DFT results

r2SCAN gives Li4GdBiO6 [C2] a magnetisation μ0M of 0.60 T.